Computed values

## MnIrAl4 (space group Pmmm, No. 47)
r²SCAN results
atomic volume: 13.9 Å3/atom